DFT results

At the r2SCAN meta-GGA level, Cd<sub>2</sub>CuSrF<sub>8</sub> (Cmmm) shows a net moment of 0.08 μB/atom.

According to PET-OMat-S (machine-learned potential), Fe<sub>8</sub>ZrHf<sub>3</sub> (R3m) has an elastic constant C44 of 61.03 GPa, a Poisson's ratio (Hill average) of 0.259, a longitudinal speed of sound in a polycrystal of 4.363 km/s, a transverse speed of sound in a polycrystal of 2.488 km/s and an elastic Debye temperature of 340.8 K.

At the r2SCAN meta-GGA level, FeAlO<sub>3</sub> (R3c) (remark: not the ground state) shows a calculated band gap of 1.32 eV.

According to DFT (PBEsol), SnTaTi<sub>2</sub> (P4<sub>2</sub>/mmc) has a density of states within about 0.2 eV of the Fermi level of 1.630 states/eV per atom.

At the HSE06 hybrid DFT level, CdFeLa<sub>2</sub>O<sub>6</sub> (R-3) (remark: doubtful: it includes the strain energy of another functional's geometry) shows an energy of formation of -2.37 eV/atom.

According to AM05, Mo<sub>2</sub>ZnMgO<sub>8</sub> (P2) (+2.25% shear strain between [010] and [001]) (remark: doubtful: the differences between the cells may be largely numerical noise or rounding) has a mean electron mass of 1.30 m_e.

At the r2SCAN meta-GGA level, GaAlCo<sub>4</sub>Nb<sub>2</sub> (P4/mmm) (P4/mmm order with 100% unlike pairs) shows a net moment of 0.50 μB/atom.

According to DFT (PBEsol), CuTlTe2 (I-42d) (+1.12% shear strain between [100] and [001]) has a density of states within about 0.2 eV of the Fermi level of 0.132 states/eV per atom, an energy relative to the unstrained cell of 0.287 meV/atom and a shear stress of 0.258 GPa.

At the r²SCAN+D3(BJ) level, MgGeO<sub>3</sub> (P2<sub>1</sub>/m) (+3% uniaxial strain along [010], other dimensions held) shows a mean electron mass of 0.38 m_e.

According to DFT (PBEsol), InGaAsSb (P4/mmm) (at 1 GPa) has a density of states within about 0.2 eV of the Fermi level of 0.539 states/eV per atom and a mean Fermi velocity of 8.402 10⁵ m/s.

At the PBEsol+DMFT level, Al<sub>6</sub>Mn (Cmcm) (-0.75% uniaxial strain along [001]) shows a largest lasting moment of a d shell in the paramagnet of 0.232 μB, a largest instantaneous moment of a d shell of 1.887 μB and a mass enhancement of the quasiparticles of 1.209.

At the LAK level, Cd3Ga3Si2SbO14 (P321) shows a median energy of the optical transitions of 10.87 eV.

At the HSE06 hybrid DFT level, Sn2SiSSe5 (P3m1) (remark: doubtful: it includes the strain energy of another functional's geometry) shows an energy of formation of -0.33 eV/atom.

According to CHGNet 0.3.0+D3(BJ) (machine-learned potential), MoMgN<sub>2</sub> (P6<sub>3</sub>/mmc) (+1.5% biaxial strain in the (0001) plane) has an energy relative to the unstrained cell of 5.133 meV/atom and a mean in-plane stress, positive in tension of 5.594 GPa.

At the PET-MAD-S 1.6 (machine-learned potential) level, GaCu<sub>2</sub>Sc<sub>2</sub> (P4/mbm) shows an energy of formation of -0.42 eV/atom.

According to r2SCAN meta-GGA, SrC<sub>2</sub> (C2/m) (remark: doubtful: it includes the strain energy of another functional's geometry) has an energy relative to the P-1 (form 1) structure of -3.000 meV/atom.